Formula & Case & Method & Remark & Log10 of the net rate per site in s⁻¹, ignoring competing reactions (150 °C) & Log10 of the net rate per site in s⁻¹, ignoring competing reactions (250 °C) & Log10 of the net rate per site in s⁻¹, ignoring competing reactions (350 °C) \\
\hline
amorphous SiO2 with 4.1 OH per nm² & reaction O-H* + RuCp2 → O-Ru(C5H5)* + CpH (RuCp2 = bis(cyclopentadienyl)ruthenium) at a full inhibitor layer of (dimethylamino)trimethylsilane (bound by SiMe3(NMe2) + H* → SiC3H9* + C2H7N; 2.8 per nm²), less one molecule per cell,, 1.45 nm² cell, gas at 10 Pa & transition-state theory on r²SCAN+rVV10 & not checked against measurements; one patch of a glass that a learned potential made; the slab has a lower form; with estimated vibrations & -19.4 & -15.6 & -13.2 \\